DFT results

Sn2Te2Se in R-3m / r²SCAN / volume: 30.9 Å³ per atom